Li$_2$TlCl$_3$ (P$\bar{4}$m2) was studied in r²SCAN+rVV10, where its harmonic mean of the directional hole effective masses equals 1.658 m_e.
Within DFT-HSE06, the (100) face of tetragonal strontium cobalt tungstate (5.5 Å film) (remark: not the ground state) is found to have a magnetic moment of 0.30 Bohr magnetons per atom.
Within DFT-PBEsol, the (10$\bar{1}$0) face of PtNi$_3$ (R$\bar{3}$m) (6.0 Å film) is found to have an E$_{vac}$ − E$_F$ of 5.12 eV.
Within DFT-r2SCAN, Ta$_2$IrGa$_3$ (P6$_3$/mmc) is found to have a mean density of states in a window of roughly ±0.4 eV centred on E$_F$ of 0.469 states/eV per atom.
A neutral F vacancy (4-fold site) in CaF2 (Pnma) (24-atom cell) was studied in DFT-r2SCAN, where its net spin magnetic moment per cell equals 1 μB and its largest atomic spin magnetic moment equals 0.050 μB.
Within MACE-MPA-0+D3(BJ) (machine-learned potential), a neutral vacant aluminum site (site 1 of 2) in AlSeO$_4$F (P$\bar{1}$) (28-atom cell, from the pure elements) (remark: doubtful) is found to have a formation energy E$_f$ of 13.56 eV.
Within PET-OMat-S (machine-learned potential), a neutral vacant platinum site in RuPtGa$_2$ (P4/mmm) (32-atom cell, from the pure elements) is found to have a formation energy E$_f$ of 1.09 eV.
The (010) face of Sn$_5$GeSe$_6$ (C2/m) (6.2 Å film) was studied in DFT-PBEsol, where its computed band gap equals 0.00 eV.
The (100) face of Ta$_3$W$_2$Mo$_3$ (Immm) (4.8 Å film) was studied in DFT-r2SCAN, where its computed band gap equals 0.00 eV.
Within DFT-PBEsol, an oxygen dopant on a nitrogen site (next to 3 Hf and 3 Zr) in ordered Hf$_{0.375}$Zr$_{0.5}$Ti$_{0.125}$N (R$\bar{3}$m) (1 in 16) is found to have a substitution energy of -1.16 eV.
Within DFT-PBEsol, Cd3SnS2Te2 (Pmm2) is found to have a mean density of states in a window of roughly ±0.4 eV centred on E$_F$ of 0.175 states/eV per atom.
The (110) face of CsCl-type LaAg (Pm$\bar{3}$m) (13.3 Å film) was studied in MS0, where its E$_{vac}$ − E$_F$ equals 2.79 eV.
Within r²SCAN+D3(BJ), Pd3Te3Se (Cm) is found to have a Te–neighbour distance averaged over the 3 closest atoms of 2.644 Å and a Se–neighbour distance averaged over the 3 closest atoms of 2.535 Å.
Within DFT-PBEsol, Pt$_5$Zn$_2$Al (Pbam) is found to have a mean density of states in a window of roughly ±0.4 eV centred on E$_F$ of 0.385 states/eV per atom.
A thin (010)-oriented layer of CrPt$_5$ (about 12 Å thick, with Ni for the outermost Pt) was studied in DFT-PBEsol, where its mean density of states in a window of roughly ±0.2 eV centred on E$_F$ equals 1.349 states/eV per atom, its spin polarization P close to the Fermi level equals 51.07 % and its largest atomic spin magnetic moment equals 2.149 μB.
Within rSCAN, the neutral boron interstitial in Mg$_2$IrCu$_3$ (R$\bar{3}$m) (24-atom cell) is found to have a mean density of states in a window of roughly ±0.4 eV centred on E$_F$ of 0.327 states/eV per atom.
Experiment gives undoped UO3 (phase not stated) a band gap of 2.3 eV. Within DFT-HSE06, H substituting for O (site 1 of 3) in UO3 (P212121) (1 in 24) (remark: doubtful) is found to have a computed largest energy gap near the Fermi level of 1.887 eV.
The (110) face of NaRaIrH$_6$ (F$\bar{4}$3m) (11.2 Å film) was studied in HISS+SOC, where its VBM depth below vacuum equals 5.39 eV.
Within MACE-MPA-0 (machine-learned potential), a neutral Te vacancy in Hf2Se3Te (Pm) (24-atom cell, from the pure elements) (remark: doubtful: it includes the strain energy of another functional's geometry) is found to have a formation energy E$_f$ of 1.83 eV.
Within HISS, the (10-11) surface of D019 Ti3Sn (P63/mmc) (3.4 Å film) is found to have an E$_{vac}$ − E$_F$ of 3.83 eV.
Within DFT-r2SCAN, LaY3Lu2N6 (C2) is found to have an Y–neighbour distance averaged over the 6 closest atoms of 2.457 Å and a Lu–neighbour distance averaged over the 6 closest atoms of 2.426 Å.
Nb substituting for Zr (site 2 of 3) in Zr3W3Al2C4 (P3m1) (1 in 12) was studied in SOGGA, where its mean density of states in a window of roughly ±0.4 eV centred on E$_F$ equals 0.421 states/eV per atom.
MgHf$_2$O$_5$ (Cmcm) was studied in DFT-PBEsol, where its E$_{form}$ equals -3.40 eV atom⁻¹.
A (10-10) film of Hf2Si (about 12 Å thick, with Zr for the outermost Hf) was studied in DFT-HSE06, where its computed band gap equals 0.00 eV.
A gold dopant on a palladium site (next to 3 Pb and 6 Yb) in YbPdPb (P$\bar{6}$2m) (5.56% Au) was studied in mBEEF, where its mean density of states in a window of roughly ±0.4 eV centred on E$_F$ equals 0.437 states/eV per atom.
Within r²SCAN+D3(BJ), a two-dimensional (2D) nanosheet of Nb$_2$WMo$_2$S$_{10}$ (Cm) (2 layers) is found to have an E$_{vac}$ − E$_F$ of 6.07 eV.
A neutral vacant calcium site (20-fold site) in Ca$_3$Pt$_7$Al$_2$ (C2/m) (36-atom cell) was studied in DFT-HSE06, where its mean density of states in a window of roughly ±0.4 eV centred on E$_F$ equals 0.331 states/eV per atom.
A two-dimensional (2D) nanosheet of SnPt$_2$S$_2$Se$_4$ (C2/m) (1 layer) was studied in optB88-vdW (remark: doubtful: it includes the strain energy of another functional's geometry), where its E$_{form}$ equals -0.30 eV atom⁻¹.
The (010) face of CsNa$_2$F$_3$ (Immm) (4.6 Å film) was studied in DFT-r2SCAN, where its computed direct gap E$_g$,dir equals 6.106 eV.
Within HSE12, K$_4$ZnSb$_2$ (R$\bar{3}$m) is found to have a computed band gap of 1.65 eV.
A (0001) film of Ni2Sn3 (about 12 Å thick, with Ge for the outermost Sn) was studied in DFT-PBEsol, where its ⟨d$_{NN}$⟩ equals 2.538 Å, its thickness between the outermost atoms equals 9.939 Å and its nearest-neighbor distance between a substituted site and the rest of the film equals 2.477 Å.
Within DFT (LDA), a neutral vacant phosphorus site (site 2 of 2) in Al$_3$N$_2$P (Cm) (36-atom cell, from the pure elements) (remark: doubtful: it includes the strain energy of another functional's geometry) is found to have a formation energy E$_f$ of 1.90 eV.